First-principles data

DD-RSH-CAM predicts that C on As's site in Ca4AsPO [I4mm] has a charge-state transition level (+/0) referenced to the VBM of 0.65 eV, a charge-state transition level (+/0) under the CBM of 1.68 eV, a charge-state transition level (0/−) referenced to the VBM of 1.15 eV and a charge-state transition level (0/−) under the CBM of 1.18 eV.

HSE06 hybrid DFT gives the N(Se) defect in monoclinic Mg₃Se₂S [Cc] (site at 0.38 0.25 0.63, multiplicity 4, Wyckoff letter a) a charge-state transition level (0/−) referenced to the VBM of 0.88 eV and a charge-state transition level (0/−) under the CBM of 2.97 eV.

HSE06 hybrid DFT gives Pr on Cd's site in CdIn2GeAs4 [I-42m] (remark: 4f levels left out) a charge-state transition level (+/0) referenced to the VBM of 0.47 eV and a charge-state transition level (+/0) under the CBM of 0.00 eV.

r2SCAN meta-GGA gives a Ti(Zr)-Ge(Zr) pair in monoclinic zirconium oxide [P2₁/c] a charge-state transition level (+/0) referenced to the VBM of 0.17 eV, a charge-state transition level (0/2−) referenced to the VBM of 3.02 eV and a charge-state transition level (2−/3−) referenced to the VBM of 3.68 eV.

HSE06 hybrid DFT gives O vacancy in Zn3BeO4 [Pmn21] (site 4b at 0.22 0.68 0.6) (remark: further charges may be stable) a charge-state transition level (2+/0) referenced to the VBM of 1.95 eV and a charge-state transition level (2+/0) under the CBM of 1.54 eV.

r2SCAN with HSE06 band edges gives the Hᵢ defect in orthorhombic TiCa₂O₄ [Pnma] a charge-state transition level (+/−) referenced to the VBM of 3.84 eV and a charge-state transition level (+/−) under the CBM of 1.99 eV.

HSE06 hybrid DFT predicts that the S(Si) defect in tetragonal GeSiS₄ [I4̄] has a charge-state transition level (2+/+) referenced to the VBM of 0.74 eV, a charge-state transition level (2+/+) under the CBM of 2.84 eV, a charge-state transition level (+/0) referenced to the VBM of 1.32 eV, a charge-state transition level (+/0) under the CBM of 2.26 eV, a charge-state transition level (0/−) referenced to the VBM of 2.39 eV and a charge-state transition level (0/−) under the CBM of 1.19 eV.

HSE06 hybrid DFT predicts that the Al(Cd) defect in tetragonal AlCd₂AgO₄ [I4̄2m] has a charge-state transition level (+/0) referenced to the VBM of 1.34 eV and a charge-state transition level (+/0) under the CBM of 0.02 eV.

r2SCAN with HSE06 band edges predicts that the Si(Ga) defect in tetragonal GaCd₂AgS₄ [I4̄2m] has a charge-state transition level (+/0) referenced to the VBM of 2.07 eV and a charge-state transition level (+/0) under the CBM of 0.03 eV.

HSE06 hybrid DFT predicts that the Va(Cd) defect in tetragonal Zn₂CdMgTe₄ [I4̄2m] has a charge-state transition level (0/−) referenced to the VBM of 0.67 eV, a charge-state transition level (0/−) under the CBM of 1.57 eV, a charge-state transition level (−/2−) referenced to the VBM of 0.73 eV and a charge-state transition level (−/2−) under the CBM of 1.51 eV.

DD-RSH-CAM gives the Mn(Al) defect in β-silver aluminum oxide (remark: further charges may be stable) a charge-state transition level (+/0) referenced to the VBM of 1.13 eV and a charge-state transition level (+/0) under the CBM of 2.77 eV.

DD-RSH-CAM predicts that the Cl(O) defect in tetragonal Pd₂La₂O₅ [P4₂/m] (Wyck. 8k, x/a = 0.2, y/b = 0.59, z/c = 0.24) has a charge-state transition level (+/0) referenced to the VBM of 2.29 eV, a charge-state transition level (+/0) under the CBM of 1.48 eV, a charge-state transition level (0/−) referenced to the VBM of 2.67 eV and a charge-state transition level (0/−) under the CBM of 1.09 eV.